Compound	Space group	Case	Theory	Remark	Result
second transition state in the aqueous oxidation of the Si-Si bond of Si(SiH3)2(OH)-SiH3 (a cluster model of silicon) by HO2⁻	-	1 further explicit water, etchant at 1 mol/L, multistep oxidation; at this point: Si-O forms, Si-Si breaks, O-O breaks and H transfer	ωB97M-V/SMD//B3LYP-D4	the vibrations don't confirm a saddle	Si–Si(leaving group) Wiberg bond index 0.72; IAO-derived charge of the silicon center 0.78 e; leaving-silicon IAO charge 0.24 e
β-gallia	-	missing O atom, charge +1, spin 1/2, on the O site with 3 Ga at a mean 1.91 Å, about Cs symmetry, nucleus: O with 4 Ga at 1.92 to 2.09 Å, 4.23 Å from the atom with the most spin	DD-PBE0 on HSE06 geometries	this charge is never the stable one	¹⁷O isotropic hyperfine coupling constant -23.8 MHz; uniaxial hyperfine constant b of the oxygen-17 nucleus (A∥ = a + 2b) -2.51 MHz; quadrupolar coupling constant χ of oxygen-17 -2.61 MHz; spin-up minus spin-down electron count in the atom's Voronoi cell 0.019 electrons
Al(CH3)2 adsorbate on the Al termination of θ-CuAl2(001) with an existing nitrogen adlayer of 10.9 atoms nm⁻²	-	1.46 nm² cell	rev-vdW-DF2	the surface itself rearranges; may include a further rebuilding of the surface	net atoms-in-molecules (AIM) charge of the adsorbate 0.81 e; ΔΦ (after minus before adsorption) 0.13 eV; harmonic ν_max of the adsorbate 3018 1/cm
initially bare CoSi2(111), ending in a Si-Co-Si trilayer, after adsorbing 16.4 H per nm²	-	1.10 nm² cell	r²SCAN+rVV10	-	mean Bader charge (added H bonded to 1 Co and 1 Si) -0.48 e; mean H-Co bond length (added H bonded to 1 Co and 1 Si) 1.583 Å; mean H-Si bond length (added H bonded to 1 Co and 1 Si) 1.673 Å
(2×1)-reconstructed Si(100) surface with one Si–NH2 and one Si–H per dimer, all Si–NH2 on the same side of the row	-	N atom (in C9H24HfN3; bonded to 2 C and Hf; one of 3 alike) of the adsorbed product of the step N-H* + Hf(NEtMe)4 → N-Hf(NEtMe)3* + HNEtMe, coverage 0.85 per nm²	HSE06 ΔSCF on r²SCAN+rVV10 geometries	not checked against measurements; the product may have lower forms	change in N 1s binding energy from its value for N bonded to 2 C and one Hf in tetrakis(ethylmethylamido)hafnium(IV) vapour -1.33 eV
a free-standing (011) film of 5 cation layers cut from antipolar orthorhombic (Pbca) Hf0.5Zr0.5O2	-	indexed on a 10.0 × 5.2 × 5.1 Å cell, Hf and Zr in alternate planes, bare	r²SCAN+rVV10	not checked against measurements; it may have no barrier to the lower form; only metastable	average net cation charge from Bader analysis in cation layer 1, counted from the termination with the higher vacuum level 2.58 e; average net cation charge from Bader analysis in cation layer 2, counted from the termination with the higher vacuum level 2.65 e; average net cation charge from Bader analysis in cation layer 3, counted from the termination with the higher vacuum level 2.67 e; average net cation charge from Bader analysis in cation layer 4, counted from the termination with the higher vacuum level 2.65 e; average net cation charge from Bader analysis in cation layer 5, counted from the termination with the higher vacuum level 2.57 e
wurtzite Al0.75Sc0.25N with compensating vacancies on 2.08% of the cation sites and compensating vacancies on 2.08% of the N sites	-	stress-free, one quasi-random Al35Sc12N47 cell, single domain	DFT (LDA)	-	piezoelectric modulus e33 2.75 C/m²; piezoelectric modulus e31 -0.69 C/m²; piezoelectric modulus e15 -0.24 C/m²; piezoelectric stress constant e31,f of a clamped thin film -2.49 C/m²
diamond (carbon)	-	substitutional W impurity	r²SCAN with HSE06 band edges	spin-orbit coupling matters here, and is left out; less sure for a partly filled d or f shell; the host's gap may be too narrow	ε(1+/0) − Ev 1.36 eV; Ec − ε(1+/0) 3.94 eV
gaseous [AlI3]2	-	name: aluminium triiodide dimer	ωB97M-V//ωB97X-D3(BJ)	-	I 5p weight in the hole orbital created by vertical ionization 98 %; rms radius of the orbital vacated by ionization without geometry relaxation 3.0 Å
Si-adsorbed NiSi(010) surface in the MnP structure, 1 Si atom per cell	-	114 Å² surface cell	DFT-r2SCAN	not checked against measurements	k∥-conserving fraction of electron reflection 0.42; fraction of electrons reflected into a different band 0.60
the gas-phase dissociative ionization e⁻ + BBr3(PMe3) → BBr2(PMe3) + Br⁺ + 2 e⁻	-	-	ωB97M-V//ωB97X-D3(BJ)	not checked against measurements	thermochemical threshold Eth(0 K) 15.62 eV
alpha-AlF3 (01-12) slab with one surplus AlF3 formula unit on the surface	-	reaction Al* + 3 F* + TMEDA(g) → AlF3(TMEDA)(g) (TMEDA = tetramethylethylenediamine) at the added Al atom (originally bonded to 5 F), 1.92 nm² cell	RPBE//r²SCAN+rVV10	not checked against measurements	ΔE_rxn per atom removed (overall reaction) 0.49 eV
(Mg, Ta)-codoped GaN in the rocksalt structure (25% and 12.5% of cation sites, respectively)	-	stress-free, one quasi-random Ga30Mg12Ta6N48 cell	r²SCAN+rVV10	-	effective coordination number around Ga 5.7; average first-shell bond length of Ga 2.110 Å; effective coordination number around Ta 5.7; average first-shell bond length of Ta 2.083 Å; effective coordination number around Mg 5.9; average first-shell bond length of Mg 2.189 Å
Rh(111) with 1/4 ML of substitutional Ag in the topmost layer	-	-	DFT-PBEsol	the added element's arrangement is assumed	d-band center of surface-layer Ag relative to the Fermi level -3.85 eV; d-band center of surface-layer Rh relative to the Fermi level -1.74 eV
cobalt monosilicide	P213, no. 198	H atoms dispersed at random in the lattice interstices, 3.1 per 100 lattice sites	r²SCAN on PBEsol geometries	-	rough proportion of the projected density of states (PDOS) at the Fermi energy due to cobalt 94 %; rough proportion of the projected density of states (PDOS) at the Fermi energy due to silicon 6 %; rough proportion of the projected density of states (PDOS) at the Fermi energy due to hydrogen 0.0 %
Ru(dmbd)(CO)3 adsorbed on Ru(0001) precovered with 1.3 dmbd per nm²	-	1.59 nm² cell, dmbd: 2,3-dimethylbutadiene	rev-vdW-DF2	a ligand is bound by another atom than usual	net atoms-in-molecules (AIM) charge of the adsorbate -1.34 e; ΔΦ (after minus before adsorption) 0.06 eV; harmonic ν_max of the adsorbate 3125 1/cm